Simulation summary

At the DFT (PBEsol) level, Si on the As site (site 1 of 2) in ordered GaP0.2As0.8 in Cm, #8 (site fraction 1/12) (remark: doubtful) shows a substitution energy E_sub of 1.24 eV.

According to DFT (PBE), Zr3CN2 in I4/mmm, #139 has a cell volume per atom of 12.4 Å^3/atom.

At the revPBE level, Sb4Se3Te3 in C2/m (remark: doubtful: it includes the strain energy of another functional's geometry) shows an E_f of -0.17 eV per atom.

According to MACE-MPA-0+D3(BJ) (machine-learned potential), a neutral Sc antisite on the Si site in thortveitite (Sc2Si2O7) (relative to the pure elements, supercell of 33 atoms) has a defect formation energy of 1.76 eV.

According to DFT (PBE), a neutral N interstitial in fluorite-type CoSi2 in Fm-3m (24-atom cell) has a DOS near EF (about ±0.4 eV) of 0.299 states/eV per atom.

At the DFT (r2SCAN) level, alpha′-Ag3In in Pm-3m (remark: doubtful) shows a DOS near EF (about ±0.4 eV) of 0.312 states/eV per atom.

At the DFT (PBEsol) level, YCo2Ge2 in I4/mmm, #139 shows a cell volume per atom of 15.3 Å^3/atom.

According to DFT (LDA), the (100) surface plane of InBAlAs3 in Imm2, #44 (t_film = 3.8 Å) has an electron affinity (EA) of 4.11 eV.

According to DFT (PBEsol), MoAl5 in P6322 has a DOS near EF (about ±0.4 eV) of 0.200 states/eV per atom.

At the PBE+D3(BJ) level, a sheet of WMo3S8 in Pm (1 layer) shows an electron affinity (EA) of 4.05 eV.

According to DFT (PBEsol), the (010) surface plane of Ti3SeS2 in Cm, #8 (t_film = 4.9 Å) has an average distance from each atom to its closest neighbor of 2.423 Å, a slab thickness between the outermost nuclei of 4.101 Å and a shortest nearest-neighbor distance of 2.359 Å.

According to DFT (PBEsol), MgScGe2 in Amm2, #38 has an E_f of -0.49 eV per atom.